crystal, space group, method, remark, enthalpy of formation [eV per atom]
monoclinic Cd1 O4 Zn1, P2_1/c, r2SCAN+rVV10, -, -0.81
tetragonal Au2 In1 Ta2, I4/mmm, BEEF-vdW, -, 0.05
orthorhombic Hf2 Mg1 O5, Cmcm, rSCAN, doubtful: it includes the strain energy of another functional's geometry, -3.68
orthorhombic Ga4 N1 P1 Sb2, Amm2, HSE, -, -0.02
tetragonal Ga1 I4 Li1 Na2, I4/mmm, SCAN, -, -1.26
tetragonal Cu2 In1 Pd2 Sn1, I4mm, GGA-PBEsol, -, -0.26
orthorhombic Ca1 Cd1 Se5 Zn3, Imm2, r²SCAN, -, -1.02
monoclinic Ca3 Pb1 Se6 Sn2, C2/m, HSE, -, -1.34